{"formula": "ordered MoSe1.25S0.75", "sg": "Cm, #8", "xc": "GFN1-xTB (tight binding)", "cell volume per atom [Å³ per atom]": 19.2}
{"formula": "ordered Sc0.5In0.5N", "sg": "R-3m, #166", "xc": "SevenNet-l3i5 (machine-learned potential)", "cell volume per atom [Å³ per atom]": 12.3}
{"formula": "MgCr4Se8", "sg": "R3m", "case": "on the lattice of MgCr4S8", "xc": "DFT (LDA)", "magnetic moment per atom [Bohr magnetons per atom]": 0.77}
{"formula": "10H-SiC", "sg": "P3m1, #156", "case": "[1-100] axis strained uniaxially by +1%", "xc": "DFT-PBE", "strain energy [meV per atom]": 1.468, "uniaxial tensile stress (negative in compression) [GPa]": 4.541}